Simulation summary

r²SCAN predicts that GaAl<sub>3</sub>Sb<sub>2</sub>As<sub>2</sub> in Pm (ε_[010] = +1%, uniaxial) has a maximum first-shell bond length around arsenic of 2.518 Å and a strain averaged over the two transverse directions of -0.231 %.
GGA-PBE gives In8P5As3 in Pm (+1.6% uniaxial strain along [100]) a maximum first-shell bond length around arsenic of 2.690 Å and a strain averaged over the two transverse directions of -0.278 %.
GGA-PBEsol predicts that Al<sub>2</sub>PAs in Cm (P = 6 GPa) has a maximum first-shell bond length around arsenic of 2.404 Å and a volumetric strain of -6.372 %.
GGA-PBEsol gives Mg<sub>2</sub>CdAsP in Pmm2 (ε_[010] = -3.6%, uniaxial) a maximum first-shell bond length around arsenic of 2.751 Å and a strain averaged over the two transverse directions of 0.932 %.
GGA-PBEsol gives Mg<sub>3</sub>PAs in Pmm2 ((010) plane strained biaxially by +3%) a maximum first-shell bond length around arsenic of 2.720 Å and a (010) out-of-plane strain of -1.539 %.
PBE+D3(BJ) gives As<sub>4</sub>S<sub>3</sub>Se<sub>3</sub> in Cm ((100) plane strained biaxially by -0.75%) a maximum first-shell bond length around arsenic of 2.794 Å and a (100) out-of-plane strain of 0.496 %.
GGA-PBEsol predicts that MnCoAs4 in P2/m (+1% biaxial strain in the (001) plane) has a maximum first-shell bond length around arsenic of 2.532 Å and a (001) out-of-plane strain of -0.369 %.
GGA-PBEsol gives Al<sub>3</sub>PAsSb in Cm ((001) plane strained biaxially by +4.5%) a maximum first-shell bond length around arsenic of 2.544 Å and a (001) out-of-plane strain of -3.773 %.
GGA-PBEsol gives BaCdAs<sub>2</sub>O<sub>7</sub> in P-1 ((001) plane strained biaxially by -1.5%) a maximum first-shell bond length around arsenic of 1.798 Å and a (001) out-of-plane strain of 1.468 %.
r²SCAN predicts that AlGaAsP in Pmm2 ((010) plane strained biaxially by -2.4%) has a maximum first-shell bond length around arsenic of 2.425 Å and a (010) out-of-plane strain of 1.462 %.
GGA-PBEsol gives Al3P2As in Imm2 (-1% uniaxial strain along [001]) a maximum first-shell bond length around arsenic of 2.452 Å and a strain averaged over the two transverse directions of 0.343 %.
GGA-PBE predicts that Ca<sub>2</sub>Mg<sub>4</sub>AsBi<sub>3</sub> in Cm (ε_[001] = -1.2%, uniaxial) has a maximum first-shell bond length around arsenic of 2.780 Å and a strain averaged over the two transverse directions of 0.322 %.
GGA-PBE gives In3Ga2As5 in Cm (-2% biaxial strain in the (100) plane) a maximum first-shell bond length around arsenic of 2.681 Å and a (100) out-of-plane strain of 1.395 %.
GGA-PBEsol predicts that Pb<sub>2</sub>AsTaO<sub>6</sub> in Amm2 (ε_[001] = -1%, uniaxial) has a maximum first-shell bond length around arsenic of 1.795 Å and a strain averaged over the two transverse directions of 0.139 %.
GGA-PBE predicts that Ga<sub>6</sub>PAs<sub>2</sub>Sb<sub>3</sub> in Pm (ε_[001] = -1.5%, uniaxial) has a maximum first-shell bond length around arsenic of 2.536 Å and a strain averaged over the two transverse directions of 0.334 %.
GGA-PBE gives LiGaAsCl in I2<sub>1</sub>2<sub>1</sub>2<sub>1</sub> (P = 1.5 GPa) a maximum first-shell bond length around arsenic of 2.598 Å and a volumetric strain of -5.089 %.
PBE+D3(BJ) gives AsSb<sub>3</sub>Se<sub>3</sub>Te<sub>3</sub> in Cm (P = 6 GPa) a maximum first-shell bond length around arsenic of 2.675 Å and a volumetric strain of -12.96 %.
GGA-PBEsol gives As<sub>3</sub>Sb in Pm (P = 2 GPa) a maximum first-shell bond length around arsenic of 3.181 Å and a volumetric strain of -3.664 %.
GGA-PBEsol gives Ga<sub>2</sub>PAs in Cmm2 (ε_[100] = -2%, uniaxial) a maximum first-shell bond length around arsenic of 2.444 Å and a strain averaged over the two transverse directions of 0.457 %.
rev-vdW-DF2 predicts that AlB<sub>5</sub>As<sub>6</sub> in Pm ((100) plane strained biaxially by +3%) has a maximum first-shell bond length around arsenic of 2.432 Å and a (100) out-of-plane strain of -1.090 %.
GGA-PBEsol gives K5SnAs3 in P21/c (+0.5% biaxial strain in the (001) plane) a maximum first-shell bond length around arsenic of 2.725 Å.
GGA-PBEsol predicts that In<sub>4</sub>As<sub>3</sub>Sb in Amm2 ((001) plane strained biaxially by -1.5%) has a maximum first-shell bond length around arsenic of 2.673 Å and a (001) out-of-plane strain of 1.646 %.
GGA-PBEsol gives Al<sub>5</sub>P<sub>4</sub>As in Imm2 (ε_[100] = -3%, uniaxial) a maximum first-shell bond length around arsenic of 2.445 Å and a strain averaged over the two transverse directions of 0.773 %.
GGA-PBEsol gives In<sub>4</sub>PAs<sub>3</sub> in Pmm2 ((001) plane strained biaxially by -2.4%) a maximum first-shell bond length around arsenic of 2.622 Å and a (001) out-of-plane strain of 2.650 %.
GGA-PBEsol gives GaAlAs<sub>2</sub> in P3m1 (+1.5% (0001) biaxial strain, out-of-plane dimension fixed) (remark: doubtful) a maximum first-shell bond length around arsenic of 2.492 Å.
GGA-PBE gives Sb<sub>2</sub>AsPO<sub>10</sub> in C2 (ε_[001] = +1.5%, uniaxial) a maximum first-shell bond length around arsenic of 1.721 Å and a strain averaged over the two transverse directions of -0.111 %.
GGA-PBEsol predicts that In3N2As in Imm2 (-2% biaxial strain in the (001) plane) has a maximum first-shell bond length around arsenic of 2.606 Å and a (001) out-of-plane strain of 2.673 %.
r²SCAN predicts that In4Al2As5Sb in Cm (+2% biaxial strain in the (100) plane) has a maximum first-shell bond length around arsenic of 2.688 Å and a (100) out-of-plane strain of -1.192 %.
GGA-PBEsol gives Ga<sub>5</sub>AlAs<sub>6</sub> in Cm (ε_[001] = -0.8%, uniaxial) a maximum first-shell bond length around arsenic of 2.466 Å and a strain averaged over the two transverse directions of 0.200 %.
PBE+D3(BJ) gives InTaAs<sub>2</sub>Cl<sub>2</sub> in Pm ((001) plane strained biaxially by +0.8%) a maximum first-shell bond length around arsenic of 2.667 Å and a (001) out-of-plane strain of -0.266 %.
GGA-PBEsol gives InAlAsBi in Pmm2 a maximum first-shell bond length around arsenic of 2.671 Å.
GGA-PBEsol predicts that In<sub>4</sub>Ga<sub>2</sub>PAs<sub>5</sub> in C2 ((001) plane strained biaxially by +0.75%) has a maximum first-shell bond length around arsenic of 2.629 Å and a (001) out-of-plane strain of -0.809 %.